Calculated properties

| compound | space group | theory | result | experimental value |
|---|---|---|---|---|
| K4CaI6 | R-3c, #167 | r²SCAN+rVV10 | mass density 3.49 g cm⁻³; E_hull (compound itself excluded from the hull) 14 meV per atom; cohesive energy (E_coh) 3.06 eV/atom | - |
| Np2N2Se | P-3m1, #164 | r2SCAN | mass density 10.83 g cm⁻³; E_hull (compound itself excluded from the hull) -116 meV per atom; cohesive energy (E_coh) 5.95 eV/atom | - |
| NaYPo2 | R-3m, #166 | r²SCAN+rVV10 | mass density 6.59 g cm⁻³; E_hull (compound itself excluded from the hull) -90 meV per atom; cohesive energy (E_coh) 3.88 eV/atom | - |
| Ni5S8 | F-43m | PBE | mass density 4.32 g cm⁻³; E_hull (compound itself excluded from the hull) 40 meV per atom; cohesive energy (E_coh) 4.02 eV/atom; DOS at the Fermi level 0.48 per eV per atom | - |
| SrCoN | Cmcm | r²SCAN+rVV10 | mass density 5.02 g cm⁻³; E_hull (compound itself excluded from the hull) 18 meV per atom; cohesive energy (E_coh) 4.51 eV/atom | - |
| BaSc3Sb2 | P4/nmm, #129 | PBE | mass density 4.71 g cm⁻³; E_hull (compound itself excluded from the hull) 82 meV per atom; cohesive energy (E_coh) 4.01 eV/atom; DOS at the Fermi level 0.87 per eV per atom | - |
| TiW2B4 | P4_2/mmc, #131 | r2SCAN | mass density 11.42 g cm⁻³; E_hull (compound itself excluded from the hull) 16 meV per atom; cohesive energy (E_coh) 7.16 eV/atom; DOS at the Fermi level 0.28 per eV per atom | - |
| cubic SrCrO3 | - | r²SCAN+U | mass density 5.60 g cm⁻³; E_hull (compound itself excluded from the hull) 46 meV per atom; DOS at the Fermi level 0.57 per eV per atom | - |
| Lu3In5 | Cmcm | PBE | mass density 9.11 g cm⁻³; E_hull (compound itself excluded from the hull) 11 meV per atom; cohesive energy (E_coh) 3.37 eV/atom; DOS at the Fermi level 0.47 per eV per atom | - |
| MgPb | P4/mmm | r2SCAN | mass density 7.50 g cm⁻³; E_hull (compound itself excluded from the hull) 65 meV per atom; cohesive energy (E_coh) 2.33 eV/atom; DOS at the Fermi level 0.39 per eV per atom | - |
| TmScBC2 | I4mm, #107 | r2SCAN | mass density 6.44 g cm⁻³; E_hull (compound itself excluded from the hull) 25 meV per atom; DOS at the Fermi level 0.37 per eV per atom | - |
| half-Heusler NbCoSb | F-43m, #216 | r2SCAN | mass density 8.64 g cm⁻³; E_hull (compound itself excluded from the hull) 159 meV per atom; cohesive energy (E_coh) 4.76 eV/atom; DOS at the Fermi level 1.14 per eV per atom | density 8.844 g/cm³ (half-Heusler, polycrystal, from lattice constant, hot pressed at 900 C, X-ray density) |
| Mo2CCl2 | R-3m, #166 | optB86b-vdW | mass density 5.58 g cm⁻³; DOS at the Fermi level 0.277 per eV per atom | - |
| Na4BaO3 | C2/m, #12 | r2SCAN | mass density 3.55 g cm⁻³; E_hull (compound itself excluded from the hull) 36 meV per atom; cohesive energy (E_coh) 3.53 eV/atom | - |
| Th2CN | I4_1/amd, #141 | PBE | mass density 11.08 g cm⁻³; E_hull (compound itself excluded from the hull) -6 meV per atom; cohesive energy (E_coh) 7.36 eV/atom; DOS at the Fermi level 0.40 per eV per atom | - |
| BaSrSnO4 | I4mm, #107 | r²SCAN+rVV10 | mass density 6.24 g cm⁻³; E_hull (compound itself excluded from the hull) 15 meV per atom; cohesive energy (E_coh) 5.41 eV/atom | - |
| Hf2ON2 | Iba2 | r2SCAN | mass density 10.50 g cm⁻³; E_hull (compound itself excluded from the hull) -13 meV per atom; cohesive energy (E_coh) 7.50 eV/atom | - |
| TlBe2F5 | P321 | r2SCAN | mass density 4.61 g cm⁻³; E_hull (compound itself excluded from the hull) 3 meV per atom; cohesive energy (E_coh) 4.89 eV/atom | - |
| Zn3(PO4)2 | P1, #1 | r²SCAN+rVV10 | mass density 4.52 g cm⁻³; cohesive energy (E_coh) 4.85 eV/atom | Zn3(PO4)2 (monoclinic, C2/c): density 3.83 g/cm³ |
| ferroelectric NaNO2 | - | r2SCAN | mass density 2.21 g cm⁻³; E_hull (compound itself excluded from the hull) 29 meV per atom; cohesive energy (E_coh) 3.82 eV/atom | density 2.168 g/cm³ (body-centered orthorhombic) |
| YTaC2 | Pnma, #62 | r2SCAN | mass density 8.79 g cm⁻³; E_hull (compound itself excluded from the hull) 33 meV per atom; cohesive energy (E_coh) 7.43 eV/atom; DOS at the Fermi level 0.24 per eV per atom | - |
| ScOsSi | Pnma | r2SCAN | mass density 9.08 g cm⁻³; E_hull (compound itself excluded from the hull) 55 meV per atom; cohesive energy (E_coh) 6.40 eV/atom; DOS at the Fermi level 0.86 per eV per atom | - |
| CaPd9As | P4mm | r2SCAN | mass density 10.05 g cm⁻³; E_hull (compound itself excluded from the hull) 31 meV per atom; cohesive energy (E_coh) 4.14 eV/atom; DOS at the Fermi level 0.57 per eV per atom | - |
| YOCl | R-3m | r²SCAN+rVV10 | mass density 4.05 g cm⁻³; E_hull (compound itself excluded from the hull) -106 meV per atom; cohesive energy (E_coh) 6.34 eV/atom | - |
| KLi5O3 | P2_1/m, #11 | r²SCAN+rVV10 | mass density 2.21 g cm⁻³; E_hull (compound itself excluded from the hull) 43 meV per atom; cohesive energy (E_coh) 3.78 eV/atom | - |
| HfO(SO4) | C2/c, #15 | r2SCAN | mass density 5.10 g cm⁻³; E_hull (compound itself excluded from the hull) 49 meV per atom; cohesive energy (E_coh) 5.74 eV/atom | - |
| ZnAl2O(BO3)2 | R32 | r²SCAN+rVV10 | mass density 2.99 g cm⁻³; E_hull (compound itself excluded from the hull) 115 meV per atom; cohesive energy (E_coh) 6.18 eV/atom | - |
| LuSb2O4Cl | P4/mmm, #123 | r2SCAN | mass density 7.01 g cm⁻³; E_hull (compound itself excluded from the hull) -17 meV per atom; cohesive energy (E_coh) 4.95 eV/atom | - |
| YAuPb | F-43m | r²SCAN+rVV10 | mass density 10.59 g cm⁻³; E_hull (compound itself excluded from the hull) -87 meV per atom; cohesive energy (E_coh) 4.56 eV/atom; DOS at the Fermi level 0.04 per eV per atom | - |
| Gd2CuO4 | I4/mmm, #139 | r2SCAN | mass density 8.22 g cm⁻³; E_hull (compound itself excluded from the hull) 0 meV per atom; cohesive energy (E_coh) 6.20 eV/atom | - |
| MgPdF6 | R-3 | r2SCAN | mass density 4.23 g cm⁻³; E_hull (compound itself excluded from the hull) -69 meV per atom; cohesive energy (E_coh) 3.74 eV/atom | density 4.21 g/cm³ (LiSbF6 type, X-ray) |
| BeRh2O4 | Fd-3m, #227 | r2SCAN | mass density 6.92 g cm⁻³; cohesive energy (E_coh) 5.08 eV/atom | - |